| crystal | symmetry | method | energy of formation [eV/atom] |
|---|---|---|---|
| RbSc5Te7Se | Cm | DFT (PBEsol) | -1.31 |